{"compound": "SnSi6Ge5", "space_group": "P1", "method": "PBEsol", "remark": "doubtful: the cell and its end members may not have kept one structure", "ΔE_mix vs. P21 SiGe and P21 SnSi [meV per atom]": 13.31}